{"compound": "TaW gate electrode on ZrO2", "method": "r²SCAN with HSE06 band edges", "remark": "a learned potential made the glass; doubtful", "hole barrier height [eV]": 3.944}
{"compound": "TiSi2/Si(111) Schottky junction, with segregated Cl", "method": "DFT (r2SCAN)", "interface energy [J m⁻²]": 1.13}
{"compound": "Mo3Ga gate electrode on HfO2", "method": "r²SCAN with HSE06 band edges", "remark": "a learned potential made the glass; doubtful", "hole barrier height [eV]": 3.877}
{"compound": "NaCl-type ThP(100) on a rhombohedral CuFeO2(01-12) substrate", "method": "r²SCAN+rVV10", "remark": "this method failed a lab check: work of separation", "work of separation [J m⁻²]": 2.06}
{"compound": "Pd(100)–monolayer WSi2N4 interface", "method": "r²SCAN+rVV10 with HSE06 band edges", "remark": "this method failed a lab check: a barrier's change between two contacts, against spectra", "electron barrier height [eV]": 1.098, "hole barrier height [eV]": 1.596}
{"compound": "Mo2B/3C-SiC(001) Schottky junction", "method": "r²SCAN with HSE06 band edges", "remark": "this method failed its lab check", "electron barrier height [eV]": 0.51, "hole barrier height [eV]": 1.71}
{"compound": "trigonal BaSb2O6(10-12) on a cubic Si(100) substrate", "method": "r²SCAN+rVV10", "work of separation [J m⁻²]": 2.29, "shortest nearest-neighbor distance across the interface [Å]": 1.65, "interfacial dipole shift [eV]": -0.21}
{"compound": "Zn(0001)/sinoite-type Si2N2O(010)", "method": "r²SCAN+rVV10", "remark": "this method failed its lab check", "work of separation [J m⁻²]": 1.06, "Wad (capped at 2γ_metal) [J m⁻²]": 1.06, "wetting angle [deg]": 33}
{"compound": "K on AlGaAs2(001)", "method": "r²SCAN with HSE06 band edges", "remark": "this method failed a lab check: a barrier's change between two contacts on one III–V crystal; this method failed a lab check: a barrier's change between two nitrides or other such compounds on Si or Ge", "electron barrier height [eV]": 1.30, "hole barrier height [eV]": 0.43}
{"compound": "monolayer InSe stacked on monolayer SnS2", "method": "r²SCAN+rVV10 with HSE06 band edges", "band offset CBM(InSe) − CBM(SnS2) [eV]": 0.838}
{"compound": "Li_i at the Ge/Si0.25Ge0.75(001) heterointerface", "system": "1.59·10¹⁴ at./cm²", "method": "DFT (r2SCAN)", "remark": "the alloy is an ordered stand-in", "relative energy of an interstitial in the bulk of Si0.25Ge0.75 (main interface site as zero) [eV]": -0.06, "energy of an interstitial at the interface relative to the main interface site [eV]": 0.00, "energy change on moving from the main interface site to an interstitial site in the bulk of germanium [eV]": 0.03}
{"compound": "body-centered cubic W(110) on a cubic Bi2Sn2O7(110) substrate", "method": "r²SCAN+rVV10", "shortest nearest-neighbor distance across the interface [Å]": 1.81, "interfacial dipole shift [eV]": 0.62}
{"compound": "orthorhombic WP2(010) on a triclinic HfZrO4(001) [baddeleyite (001)] substrate", "method": "r²SCAN+rVV10", "remark": "this method failed a lab check: work of separation", "work of separation [J m⁻²]": 0.91}
{"compound": "TiSi/InAs(001) Schottky junction", "method": "r²SCAN with HSE06 band edges", "remark": "this method failed a lab check: a barrier's change between two contacts on one III–V crystal; this method failed a lab check: a barrier's change between two nitrides or other such compounds on Si or Ge", "electron barrier height [eV]": -0.30, "hole barrier height [eV]": 0.55}
{"compound": "crystalline Ir3Re gate electrode on Al2O3, interfacial oxygen 7 nm⁻²", "method": "r²SCAN with HSE06 band edges", "remark": "a learned potential made the glass; doubtful", "hole barrier height [eV]": 2.275}
{"compound": "Ni3Ge on ZnO(0001)", "method": "DFT (r2SCAN)", "interface energy [J m⁻²]": 1.26}
{"compound": "monolayer SnS stacked on monolayer WSTe", "method": "HSE06 with r²SCAN's spin-orbit shift", "computed band gap Eg of WSTe [eV]": 1.649, "computed band gap Eg of SnS [eV]": 2.126}
{"compound": "RhBi/AlGaN2(000-1) Schottky junction", "method": "r²SCAN with HSE06 band edges", "remark": "this method failed its lab check", "electron barrier height [eV]": 3.00, "hole barrier height [eV]": 1.18}
{"compound": "Au(111)/Hf-ended aluminium diboride-type HfB2(0001)", "method": "r²SCAN+rVV10", "work of separation [J m⁻²]": 4.36, "Wad (capped at 2γ_metal) [J m⁻²]": 2.45, "wetting angle [deg]": 0, "film–substrate separation [Å]": 2.28}
{"compound": "NiB on 6H-SiC(0001)", "method": "DFT (r2SCAN)", "interface energy [J m⁻²]": 1.45}
{"compound": "Ta0.6Sc0.4O2.1/monolayer MoS2 interface", "method": "r²SCAN with hybrid band edges", "remark": "a learned potential made the glass; this method failed its lab check", "electron tunneling barrier [eV]": 1.823, "hole tunneling barrier [eV]": 1.975}
{"compound": "TaPt3/Ge(111) Schottky junction", "method": "DFT (r2SCAN)", "interface energy [J m⁻²]": 0.78}
{"compound": "Zr5Si3/Si(110) Schottky junction", "method": "r²SCAN with HSE06 band edges", "remark": "this method failed its lab check", "electron barrier height [eV]": 0.31, "hole barrier height [eV]": 0.81}
{"compound": "face-centered cubic Pd(111) on a bct In(110) substrate", "method": "r²SCAN+rVV10", "work of separation [J m⁻²]": 3.15, "shortest nearest-neighbor distance across the interface [Å]": 2.58, "V_CPD [eV]": 1.18}